| Compound | Space group | Functional | Mean atomic volume [A^3/atom] |
|---|---|---|---|
| SrIr2In2 | Fmmm | PBEsol | 22 |
| Ir2MgAl | P4/mmm | PBEsol | 14 |